Calculated properties

Compound & Space group & Case & Functional & E_vac − EF [eV] \\
\hline
Hf4Al11Si & Pmmm, orthorhombic & (0 0 1) face, terminated by Al over Hf & DFT-r2SCAN & 4.01 \\
Hf5Si3 & P6_3/mcm, hexagonal & (10-10) face, terminated by HfSi over Hf & DFT-r2SCAN & 3.73 \\
YRh3B2 & P6/mmm, hexagonal & (0001) face, terminated by YB2 over 3 Rh & DFT-r2SCAN & 2.60 \\
CuMnCr4Se8 & F-43m, cubic & (3 1 1) face, terminated by Cr (out of 3 Cr) over 2 Se (out of 3 Se) and Cr & DFT-r2SCAN & 4.83 \\
SmAuSn & P63mc & (10-12) surface, ending in half a plane of Au over Sn & DFT-r2SCAN & 3.47 \\
UNi2Ge2 & I4/mmm, tetragonal & (0 0 1) face, terminated by a half layer of U over Ge & DFT-r2SCAN & 2.91 \\
Y6VO12 & R-3, rhombohedral & (10-11) face, terminated by O over V & DFT-r2SCAN & 7.59 \\
Zr9S2 & I4_1/amd, tetragonal & (1 0 1) face, terminated by ZrS (out of ZrS2) over 2 Zr & DFT-r2SCAN & 3.35 \\